First-principles data

[GGA-PBEsol] 3C-SiC [F-43m], Mo replacing Si, neutral defect with 2 unpaired electrons (remark: from a small supercell, whose images affect the defect strongly): Mo–C distance to the 4 nearest C neighbors = 2.01 angstrom, k_stretch(Mo–C) for the 4 nearest C atoms = 11.6 eV/Å²